DFT results

When the Mn-Al compound Mn<sub>5</sub>Al in Cmmm (compare: mixture) is calculated with DFT-PBEsol, the V<sub>0</sub> (PBEsol) is 11.06 Å³/atom, the PBEsol formation energy is -0.045 eV per atom and the PBEsol max. site moment is 2.44 μB.
When Pb<sub>3</sub>TeSe<sub>2</sub>(10-12) surface in P-3m1 is calculated with band alignment in G0W0 (on r2SCAN's bands) (remark: about 0.5 eV more on a face of like energy), the G0W0 conduction band offset relative to GaAs for the most stable surface is -0.07 eV.
We ran DFT-r2SCAN on GdGaGe (gadolinium gallium germanide) in P3m1 and found that its compression modulus is 75 GPa.
When SmCuZnAs<sub>2</sub> (samarium copper zinc arsenide) in P3m1 is calculated with DFT-r2SCAN, the particle elongation (Gibbs–Wulff construction) is 1, the equilibrium morphology flatness is 1.029, the Wulff area fraction of the main facet family is 85 %, the area-weighted mean surface energy from the Wulff construction is 0.56 J m⁻², the formation energy of a 5 nm nanoparticle is -0.723 eV per atom and the degree of sphericity of the equilibrium crystal habit is 0.84.